Simulation summary

Within MACE-MPA-0 (machine-learned potential), CoCu₄Hf [F4̄3m, cubic] is found to have a wavenumber of the lowest-lying optical phonon at the Brillouin zone centre (negative if imaginary) of 76.00 1/cm.